Computed values

r2SCAN meta-GGA run on La2CdN (Cmcm) finished: density = 6.96 g/cm³, energy above the convex hull of competing phases = 23 meV/atom, atomisation energy per atom = 4.37 eV per atom, N(E_F) = 0.53 per eV per atom
r2SCAN meta-GGA run on LaSc2S4 (Pnma) finished: energy width of the hyperbolic regime = 0.00 eV, C* value in CIELAB colour space = 10, CIELAB L* = 49, a* (+ red, − green) = 1, color coordinate b* = -10, minimum plasma energy over polarizations = 1.01 eV